DFT results

PET-OMat-S (machine-learned potential) run on Y4Rh3Pd (P4/mmm), neutral Rh-on-Pd antisite, 32-atom cell, from the pure elements finished: defect formation enthalpy ΔH_f = 0.12 eV
DFT (PBEsol) run on TaTi₈ (No. 139) finished: D(E) averaged from about 0.2 eV below to about 0.2 eV above E_F = 1.585 states/eV per atom, G_H = 30.35 GPa, VRH-averaged elastic modulus E = 84.18 GPa, elastic stiffness c11 = 187.1 GPa, elastic stiffness c12 = 66.98 GPa, elastic stiffness c13 = 117.2 GPa
GW (G0W0@PBEsol) run on LiO₂Cl (No. 138), two-dimensional crystal, 2-layer (remark: doubtful) finished: calculated band gap E_g = 6.56 eV
mBEEF run on Co₃Ru₄Mo (No. 35), neutral Ru antisite on the Co site (site 2 of 2), relative to the pure elements, supercell of 32 atoms (remark: doubtful: it includes the strain energy of another functional's geometry) finished: defect formation enthalpy ΔH_f = -0.49 eV
CAM-B3LYP run on zirconium orthogermanate (ZrGeO₄) (No. 88), Pt at the Zr position, 1 out of 4 finished: calculated widest gap in the density of states around E_F = 6.856 eV, calculated ε(lowest unoccupied) − ε(highest occupied) = 6.856 eV
PBEsol+DMFT run on L12 NbRu3 (Pm-3m), Al substituting for Nb, 25% Al finished: largest persistent d-electron local moment in the paramagnet = 0.167 μB, largest instantaneous d-shell moment m_inst = 1.701 μB
HISS run on ScOCl, sheet finished: calculated widest gap in the density of states around E_F = 6.888 eV, calculated ε(lowest unoccupied) − ε(highest occupied) = 6.888 eV
hybrid DFT (HSE06) run on CdGa2HfO6 (P-3m1), (11-20) surface, 5.1 Å film finished: ionization energy = 6.75 eV
SCAN+rVV10 run on 2H-silver aluminium oxide, Pt at the Ag position, 1 out of 8 finished: calculated widest gap in the density of states around E_F = 1.057 eV, calculated ε(lowest unoccupied) − ε(highest occupied) = 0.000 eV; vs expt.: undoped AgAlO2 (β, cristobalite type): band gap = 2.83 eV
DFT (PBEsol) run on PbCo₃Ir₃Mn₃Si₂ (No. 44) finished: density ρ = 12.69 g/cc, average distance from each atom to its closest neighbor = 2.461 Å, a = 3.931 Å, lattice constant b = 11.83 Å, unit-cell edge length c = 6.649 Å, Pb–neighbour distance averaged over the 8 closest atoms = 2.732 Å
r2SCAN+SOC run on Mg3FeAl9Si5 (P31m) finished: D(E) averaged from about 0.4 eV below to about 0.4 eV above E_F = 0.215 states/eV per atom
DFT (r2SCAN) run on RbPS3 (Immm), (110) surface, 16.1 Å film finished: surface energy σ = 0.09 J m-2
DFT (PBEsol) run on AlGa₃Ni₃Pd (No. 146), neutral Ga antisite on the Pd site, relative to the pure elements, supercell of 32 atoms finished: defect formation enthalpy ΔH_f = 1.42 eV
hybrid DFT (HSE06) run on CdAlSbSe (R3m), (11-20) surface, 6.5 Å film finished: EA = 4.07 eV
PET-OMat-S (machine-learned potential) run on Nb₃GeC (No. 63) finished: G_H = 89.07 GPa, VRH-averaged elastic modulus E = 231.8 GPa, highest phonon frequency at q = 0 for the cell used in the calculation = 656.1 cm⁻¹, Poisson's ratio (Hill) = 0.301, speed of sound (longitudinal, polycrystalline) = 6.246 km s⁻¹, v_t (polycrystal) = 3.330 km s⁻¹
SCAN+rVV10 run on NbCs₂ClI₅ (No. 107), Te at the Cl position, 1 out of 4 finished: D(E) averaged from about 0.4 eV below to about 0.4 eV above E_F = 0.666 states/eV per atom
DFT (r2SCAN) run on HfNi6Si6 (P6/mmm), (10-11) surface, 7.4 Å film finished: average distance from each atom to its closest neighbor = 2.336 Å, distance between the top and bottom atomic planes of the slab = 5.902 Å, minimum interatomic distance = 2.252 Å
r2SCAN+SOC run on Pd6SiSb2 (P-62m), (10-10) surface, 12.1 Å film (remark: doubtful: it includes the strain energy of another functional's geometry) finished: surface energy σ = 0.83 J m-2
HLE17 run on 2H-BaNiO3 (P63/mmc), Cu substituting for Ni, 1 in 6 finished: total spin magnetic moment of the cell = 0.994 μB, largest on-site spin moment = 0.331 μB
r2SCAN+D3(BJ) run on Ta₂Se (No. 129), As at the Ta position (14-fold site), 1 out of 16 finished: a = 3.345 Å, unit-cell edge length c = 10.04 Å, average distance from the impurity site to the 14 nearest atoms = 3.016 Å, volume change per atom = 0.204 %
DFT (r2SCAN) run on B₂NP (No. 160) finished: formation enthalpy = -0.37 eV per atom
mBEEF run on La2BiO2 (I4/mmm), Nb substituting for La, 1 in 10 finished: D(E) averaged from about 0.4 eV below to about 0.4 eV above E_F = 0.285 states/eV per atom
DFT (r2SCAN) run on Al7PAs6 (Cm), Ge substituting for As (site 6 of 6), 1 in 18 finished: volume change per atom = 0.304 %
DFT-LDA run on Hf₄Se₇Te (No. 156), Cl at the Se position (site 2 of 7), Cl doping level: 14.3% finished: D(E) averaged from about 0.4 eV below to about 0.4 eV above E_F = 0.272 states/eV per atom
DFT (PBEsol) run on In₂IrSr, thin (001)-oriented layer, ca. 8 Å thick, outermost indium exchanged for gallium finished: calculated band gap E_g = 0.00 eV
r2SCAN+rVV10 run on BaIrP (Cmce), (110) surface, 9.1 Å film (remark: doubtful) finished: workfunction = 2.93 eV
hybrid DFT (HSE06) run on Au₄BaAs₂ (No. 12), (1 0 0) face, film thickness 12.0 Å finished: workfunction = 3.93 eV
hybrid DFT (HSE06) run on MnCoPt2Ni2 (P2/m), (110) surface, 13.7 Å film finished: calculated band gap E_g = 0.00 eV
rMS-RPBEl run on BaSrCdPBi (No. 36) (remark: doubtful: it includes the strain energy of another functional's geometry) finished: formation enthalpy = -0.86 eV per atom
DFT (PBEsol) run on ZnMg₃Ca (No. 11), (0 1 0) face, film thickness 4.3 Å finished: workfunction = 3.18 eV
hybrid DFT (HSE06) run on ZnCaSi₂O₆ clinopyroxene, Ge at the Si position, 1 out of 8 finished: calculated widest gap in the density of states around E_F = 5.860 eV, calculated ε(lowest unoccupied) − ε(highest occupied) = 5.860 eV
DFT (r2SCAN) run on Ag₂NiCo₅ (No. 8), neutral Ag vacancy (next to 2 Ag and 11 Co), 24 atoms/cell finished: D(E) averaged from about 0.4 eV below to about 0.4 eV above E_F = 0.886 states/eV per atom, spin polarization near E_F = -69.36 %, total spin magnetic moment of the cell = 30.05 μB, largest on-site spin moment = 1.973 μB